Calculated properties

Compound  Symmetry  System  Method  Remark  Result
monoclinic HfO2  P21/c  Sr on Hf's site next to a vacancy of O, charge +1, spin 1/2, on the O site with 3 Hf at a mean 2.08 Å, about C1 symmetry, nucleus: O with 3 Hf at 2.05 to 2.19 Å, 2.38 Å from the atom with the most spin  HSE  this charge is never the stable one  ¹⁷O principal hyperfine coupling constant (smallest in magnitude) -0.03 MHz; ¹⁷O principal hyperfine coupling constant (middle by magnitude) 0.84 MHz; principal component of A(¹⁷O) with the largest absolute value -114 MHz; A$_{iso}$^core(¹⁷O) 32.6 MHz
amorphous 5:1:6 indium-gallium-zinc oxide  -  Zn atom (bonded to 4 O; 3.20 Å from the defect) at an O vacancy holding two H (charge +2; as one H on metal and a hydroxyl; the missing O was bonded to 4 Zn; nearest metals Zn at 1.9 Å, Zn at 1.9 Å, Zn at 2.0 Å, Zn at 2.0 Å and Ga at 3.6 Å)  r²SCAN  not checked against measurements; a learned potential made the glass; without the cell's charged background, about 0.2 eV higher per unit of positive charge; with the core hole its sign may differ  initial-state contribution to the Zn 1s binding energy shift from the average over Zn atoms in the defect-free film -0.26 eV; defect-induced initial-state shift in the Zn 1s binding energy of the same atom 0.02 eV